Calculated properties

Calculations on fluorine atom bound to the bare silver(111) surface (0.87 adsorbates per nm²) with r²SCAN+rVV10 yield a shortest bond from adsorbate F to surface Ag of 2.29 Å.